[DFT-PBE] NaHHf2O5 (#8): mean first-shell distance ⟨R⟩ for the Hf site = 2.097 angstrom
[DFT (LDA)] intermetallic Hf4PtZn (#12): mean first-shell distance ⟨R⟩ for the Hf site = 3.064 angstrom